Simulation summary

BiSr2SbO6 (R-3), at a pressure of 12 GPa by N12-SX -> computed smallest direct gap 4.467 eV
ZnAl2Se4 (zinc aluminum selenide) (R-3m), (0001) in-plane biaxial strain of +1% by HSE06+D3 -> strain normal to the (0001) plane -0.508 %
PdPt5Nb4 (P4/mmm) by HSE06 -> formation energy -0.68 eV/atom
Ti2RuO6 (P312), (0001) in-plane biaxial strain of +1.5%, no out-of-plane cell relaxation by r2SCAN -> mean distance to the nearest neighbour 1.986 Å, shortest distance from Ru to its first shell of neighbours 2.002 Å, longest distance from Ru to its first shell of neighbours 2.002 Å